Formula; Symmetry; Method; Formation energy [eV/atom]
GaPtPdNi; Pmmm; r²SCAN; -0.42
SnRhRuTi; F4̄3m; r²SCAN; -0.64
Mn₂CuCs₃Cl₉; C2/m; r2SCAN+U+rVV10; -1.78
Ni₈Co; I4/mmm; r²SCAN; -0.01
CsPO2Cl2; Pnma; r²SCAN; -1.92
CuLa₂FrS₄; Cmcm; r2SCAN+rVV10; -1.94
Al₅RuNi₄; P4/mmm; r²SCAN; -0.69
Co2PdPt3; P4/mmm; r²SCAN; -0.13
C16H12CoN2O4; Cc; r2SCAN+rVV10; -0.21
InIrSr₄; C2/c; r²SCAN; -0.32
LaCeZn2As2O2; P4mm; r²SCAN; -2.05
Rb4LiNp3O12; I4/mmm; r2SCAN+U; -2.63